Calculated properties

At the transition-state theory with Eckart tunneling on ωB97M-V//ωB97X-D3(BJ) level, the insertion reaction Ti(CH3)Cl3 + SiF2 → Ti(SiClF2)(CH3)Cl2 in the gas phase (remark: this method missed its lab check on rates; overstated, as the saddle lies below the reactants; may be far slower at low pressure) shows a log10 rate constant (cm3 molecule-1 s-1, 100 °C, high-P limit) of -15.5, a log10 rate constant (cm3 molecule-1 s-1, 200 °C, high-P limit) of -15.3, a log10 rate constant (cm3 molecule-1 s-1, 300 °C, high-P limit) of -15.2 and a log10 rate constant (cm3 molecule-1 s-1, 400 °C, high-P limit) of -15.1.
According to transition-state theory with Eckart tunneling on PW6B95-D3(BJ)//ωB97X-D3(BJ), the reaction of SiH2INH2 with NH3 to form SiH2(NH2)2 and HI in the gas phase (remark: the same calculation in ωB97M-V missed its lab check on rates; a lower saddle may exist) has a log10 rate constant (cm3 molecule-1 s-1, 100 °C, high-P limit) of -19.3, a log10 rate constant (cm3 molecule-1 s-1, 200 °C, high-P limit) of -18.1, a log10 rate constant (cm3 molecule-1 s-1, 300 °C, high-P limit) of -17.3 and a log10 rate constant (cm3 molecule-1 s-1, 400 °C, high-P limit) of -16.8.
At the transition-state theory with Eckart tunneling on CCSD(T)//ωB97X-D3(BJ) level, the reaction of GeCl3OCH3 with CH3OH to form GeCl2(OCH3)2 and HCl in the gas phase (remark: the same calculation in ωB97M-V missed its lab check on rates; its basis overbinds saddles with such heavy atoms, so the barrier is probably too low) shows a log10 rate constant (cm3 molecule-1 s-1, 100 °C, high-P limit) of -24.0, a log10 rate constant (cm3 molecule-1 s-1, 200 °C, high-P limit) of -22.1, a log10 rate constant (cm3 molecule-1 s-1, 300 °C, high-P limit) of -20.9 and a log10 rate constant (cm3 molecule-1 s-1, 400 °C, high-P limit) of -20.0.
According to transition-state theory with Eckart tunneling on PBE0-D3(BJ)//ωB97X-D3(BJ), the gas-phase protonolysis of the hfac ligand of Ir(hfac)(CO)2 by HI, forming IrI(CO)2 and Hhfac (Hhfac: hexafluoroacetylacetone (enol), hfac: hexafluoroacetylacetonate) (remark: the same calculation in ωB97M-V missed its lab check on rates; a far lower saddle may exist) has a log10 rate constant (cm3 molecule-1 s-1, 100 °C, high-P limit) of -17.1, a log10 rate constant (cm3 molecule-1 s-1, 200 °C, high-P limit) of -16.5, a log10 rate constant (cm3 molecule-1 s-1, 300 °C, high-P limit) of -16.1 and a log10 rate constant (cm3 molecule-1 s-1, 400 °C, high-P limit) of -15.7.
According to transition-state theory with Eckart tunneling on PBE0-D3(BJ)//ωB97X-D3(BJ), the gas-phase reaction HfCp2Cl2 + Si(NH2)4 → Hf(NH2)Cp2Cl + SiCl(NH2)3 (second reactant: a molecular model of an amino group; surface modeled: silicon nitride) (remark: not checked against measurements; part of the path wasn't followed, so the barrier may be higher) has a log10 rate constant (cm3 molecule-1 s-1, 100 °C, high-P limit) of -27.6, a log10 rate constant (cm3 molecule-1 s-1, 200 °C, high-P limit) of -25.1, a log10 rate constant (cm3 molecule-1 s-1, 300 °C, high-P limit) of -23.4 and a log10 rate constant (cm3 molecule-1 s-1, 400 °C, high-P limit) of -22.2.
According to transition-state theory with Eckart tunneling on PW6B95-D3(BJ)//ωB97X-D3(BJ), the Zn(CH2)(CH3) + NH3 abstraction channel of the gas-phase Zn(CH3)2 + NH2 reaction has a log10 rate constant (cm3 molecule-1 s-1, 100 °C, high-P limit) of -15.3, a log10 rate constant (cm3 molecule-1 s-1, 200 °C, high-P limit) of -14.8, a log10 rate constant (cm3 molecule-1 s-1, 300 °C, high-P limit) of -14.4 and a log10 rate constant (cm3 molecule-1 s-1, 400 °C, high-P limit) of -14.1.
At the transition-state theory with Eckart tunneling on r²SCAN-D4//ωB97X-D3(BJ) level, the gas-phase silylation reaction IrCl(CO)3 + Si2Cl6 → Ir(SiCl3)(CO)3 + SiCl4 (remark: not checked against measurements) shows a log10 rate constant (cm3 molecule-1 s-1, 100 °C, high-P limit) of -30.9, a log10 rate constant (cm3 molecule-1 s-1, 200 °C, high-P limit) of -27.8, a log10 rate constant (cm3 molecule-1 s-1, 300 °C, high-P limit) of -25.7 and a log10 rate constant (cm3 molecule-1 s-1, 400 °C, high-P limit) of -24.2.
According to transition-state theory with Eckart tunneling on PW6B95-D3(BJ)//ωB97X-D3(BJ), the reaction of Ga(CH3)(OH)2 with H2O to form Ga(OH)3 and CH4 in the gas phase (remark: the same calculation in ωB97M-V missed its lab check on rates) has a log10 rate constant (cm3 molecule-1 s-1, 100 °C, high-P limit) of -23.6, a log10 rate constant (cm3 molecule-1 s-1, 200 °C, high-P limit) of -21.6, a log10 rate constant (cm3 molecule-1 s-1, 300 °C, high-P limit) of -20.1 and a log10 rate constant (cm3 molecule-1 s-1, 400 °C, high-P limit) of -19.1.
According to transition-state theory with Eckart tunneling on ωB97M-V//ωB97X-D3(BJ) (ωB97X-V for some structures), the insertion reaction W(CH3)6 + SiCl2 → W(SiCl2CH3)(CH3)5 in the gas phase (remark: this method missed its lab check on rates; overstated, as the saddle lies below the reactants; may be far slower at low pressure) has a log10 rate constant (cm3 molecule-1 s-1, 100 °C, high-P limit) of -14.7, a log10 rate constant (cm3 molecule-1 s-1, 200 °C, high-P limit) of -14.8, a log10 rate constant (cm3 molecule-1 s-1, 300 °C, high-P limit) of -14.9 and a log10 rate constant (cm3 molecule-1 s-1, 400 °C, high-P limit) of -14.9.
At the transition-state theory with Eckart tunneling on ωB97M-V//ωB97X-D3(BJ) level, the oxidative addition of CH3CH2I to Rh(hfac)(CO)2 in the gas phase, giving Rh(C2H5)(hfac)I(CO)2 (hfac: hexafluoroacetylacetonate) (remark: this method missed its lab check on rates; may be far slower at low pressure; backside and radical paths weren't searched) shows a log10 rate constant (cm3 molecule-1 s-1, 100 °C, high-P limit) of -34.6, a log10 rate constant (cm3 molecule-1 s-1, 200 °C, high-P limit) of -30.5, a log10 rate constant (cm3 molecule-1 s-1, 300 °C, high-P limit) of -27.8 and a log10 rate constant (cm3 molecule-1 s-1, 400 °C, high-P limit) of -25.9.
According to transition-state theory with Eckart tunneling on PBE0-D3(BJ)//ωB97X-D3(BJ), the gas-phase proton-transfer ligand exchange between WOCl4 and HN(CH3)2 forming WO(N(CH3)2)Cl3 + HCl (remark: the same calculation in ωB97M-V missed its lab check on rates) has a log10 rate constant (cm3 molecule-1 s-1, 100 °C, high-P limit) of -18.1, a log10 rate constant (cm3 molecule-1 s-1, 200 °C, high-P limit) of -17.4, a log10 rate constant (cm3 molecule-1 s-1, 300 °C, high-P limit) of -16.9 and a log10 rate constant (cm3 molecule-1 s-1, 400 °C, high-P limit) of -16.4.
At the transition-state theory with Eckart tunneling on ωB97M-V//ωB97X-D3(BJ) level, the gas-phase abstraction TiF4 + GeH3 → TiF3 + GeH3F (remark: not checked against measurements) shows a log10 rate constant (cm3 molecule-1 s-1, 100 °C, high-P limit) of -18.8, a log10 rate constant (cm3 molecule-1 s-1, 200 °C, high-P limit) of -17.6, a log10 rate constant (cm3 molecule-1 s-1, 300 °C, high-P limit) of -16.7 and a log10 rate constant (cm3 molecule-1 s-1, 400 °C, high-P limit) of -16.0.
According to transition-state theory with Eckart tunneling on r²SCAN-D4//ωB97X-D3(BJ), the reaction Al(N(CH3)2)3(g) + Si2H6(g) → Al(N(CH3)2)2(SiH3)(g) + SiH3N(CH3)2(g) (remark: not checked against measurements) has a log10 rate constant (cm3 molecule-1 s-1, 100 °C, high-P limit) of -21.9, a log10 rate constant (cm3 molecule-1 s-1, 200 °C, high-P limit) of -20.5, a log10 rate constant (cm3 molecule-1 s-1, 300 °C, high-P limit) of -19.5 and a log10 rate constant (cm3 molecule-1 s-1, 400 °C, high-P limit) of -18.8.
At the transition-state theory with Eckart tunneling on r²SCAN-D4//ωB97X-D3(BJ) level, the reaction of MoBr4 with CH3OH to form Mo(CH3O)Br3 and HBr in the gas phase (remark: the same calculation in ωB97M-V missed its lab check on rates) shows a log10 rate constant (cm3 molecule-1 s-1, 100 °C, high-P limit) of -14.9, a log10 rate constant (cm3 molecule-1 s-1, 200 °C, high-P limit) of -14.6, a log10 rate constant (cm3 molecule-1 s-1, 300 °C, high-P limit) of -14.4 and a log10 rate constant (cm3 molecule-1 s-1, 400 °C, high-P limit) of -14.2.
According to transition-state theory with Eckart tunneling on ωB97M-V//ωB97X-D3(BJ), the insertion reaction SiCl(CH3)3 + SiF2 → CH3SiCl(CH3)SiF2CH3 in the gas phase (remark: this method missed its lab check on rates; may be far slower at low pressure) has a log10 rate constant (cm3 molecule-1 s-1, 100 °C, high-P limit) of -36.9, a log10 rate constant (cm3 molecule-1 s-1, 200 °C, high-P limit) of -32.3, a log10 rate constant (cm3 molecule-1 s-1, 300 °C, high-P limit) of -29.2 and a log10 rate constant (cm3 molecule-1 s-1, 400 °C, high-P limit) of -27.0.
According to transition-state theory with Eckart tunneling on ωB97M-V//ωB97X-D3(BJ), the gas-phase ligand exchange Ni(CH2CHCH2)Cp + BCl3 → NiCpCl + BCl2CH2CHCH2 (remark: not checked against measurements; spin-contaminated; needs a change of spin, so may be far slower) has a log10 of the high-pressure-limit rate constant (cm³ molecule⁻¹ s⁻¹) for the singlet pathway at 100 °C of -20.0, a log10 of the high-pressure-limit rate constant (cm³ molecule⁻¹ s⁻¹) for the singlet pathway at 200 °C of -18.9, a log10 of the high-pressure-limit rate constant (cm³ molecule⁻¹ s⁻¹) for the singlet pathway at 300 °C of -18.3 and a log10 of the high-pressure-limit rate constant (cm³ molecule⁻¹ s⁻¹) for the singlet pathway at 400 °C of -17.7.